Calculated properties

Cu (fcc) sigma-9 (114)[1-10] symmetric tilt boundary containing H, area per solute atom of 1.08 nm²
functional: RPBE
remark: the same calculation in r2SCAN missed its lab check
segregation energy from an interstitial site in bulk Cu (negative if bound) (most stable site): -0.08 eV